DFT results

diamond (C), Zn_{C} defect, charge +1, spin 3/2, about Td symmetry, nucleus: Zn with 4 C at 1.82 Å, part of the defect, 1.82 Å from the atom with the most spin by HSE06 (remark: the isotropic part lacks core polarization) => zinc-67 hyperfine interaction along the principal axis of weakest coupling -51.5 MHz, ⁶⁷Zn HFC tensor eigenvalue of intermediate magnitude -51.5 MHz, principal component of A(⁶⁷Zn) with the largest absolute value -51.5 MHz